Calculated properties

r²SCAN run on YCdTiO4F in Pnma finished: formation energy = -3.10 eV atom⁻¹
r²SCAN run on CaTh3C2 in I4/mmm finished: formation energy = -0.12 eV atom⁻¹
r²SCAN run on Ca12Ga8Al3SbSi12N36 in P1 finished: formation energy = -1.21 eV atom⁻¹
r²SCAN run on PrHfO3F in Fd-3m finished: formation energy = -3.77 eV atom⁻¹
r2SCAN+rVV10 run on Rb2Ba2Te3 in I2_13 finished: formation energy = -1.68 eV atom⁻¹
r²SCAN run on SbB5As4O20 in I-4 finished: formation energy = -1.80 eV atom⁻¹
HSE run on Ba2Sr3CaSi2O10 in Pmc2_1 finished: formation energy = -3.03 eV atom⁻¹
HSE run on manganese(II) metasilicate in C2/c finished: formation energy = -2.56 eV atom⁻¹; vs expt.: MnSiO3 (rhodonite, P-1): formation enthalpy -1321.6 kJ/mol, or -2.7395 eV/atom (298.15 K)
SCAN run on Mg2SeS in Pnma finished: formation energy = -1.52 eV atom⁻¹
r²SCAN run on CsBa2ReO6 in P21/c finished: formation energy = -2.42 eV atom⁻¹
r2SCAN+rVV10 run on RbY3S4 in R-3m finished: formation energy = -2.24 eV atom⁻¹
r²SCAN run on Ba2(SO4)2·H2O in P2_1/m finished: formation energy = -2.13 eV atom⁻¹